First-principles data

When RuSb2Te4 in C2/m, No. 12 (no spin) is calculated with r2SCAN, the crystallographic density Dx is 6.22 g/cm³ and the atomisation energy per atom is 3.02 eV per atom. When WSe3 in Immm, No. 71 is calculated with r2SCAN+rVV10, the crystallographic density Dx is 5.67 g/cm³, the E_hull (compound itself excluded from the hull) is 325 meV atom⁻¹ and the atomisation energy per atom is 4.26 eV per atom. When Ag2S2O5 in P1, No. 1 is calculated with r2SCAN+rVV10, the crystallographic density Dx is 4.74 g/cm³, the E_hull (compound itself excluded from the hull) is 53 meV atom⁻¹ and the atomisation energy per atom is 3.91 eV per atom. When TmB12C2 in Immm is calculated with r2SCAN, the crystallographic density Dx is 4.73 g/cm³, the E_hull (compound itself excluded from the hull) is 151 meV atom⁻¹ and the density of states at the Fermi energy is 0.10 per eV per atom.